At the DFT-r2SCAN level, fluorine interstitial near the heterointerface of an amorphous Al2O3 film on amorphous InGaZnO4 (6.3 Å from interface 2 on the a-InGaZnO4 side, q = +1: 2 In neighbours, q = -1: 2 In + 1 Zn neighbours) (remark: one site in one model; one charge is only metastable; includes a wider rearrangement of the stack; the defect moves or rebonds away from this site; not converged with the cell's size; its depth differs with its charge; the same calculation in HSE06 missed its lab check) shows a transition level above valence band of amorphous InGaZnO4 (0/-1) of -0.03 eV.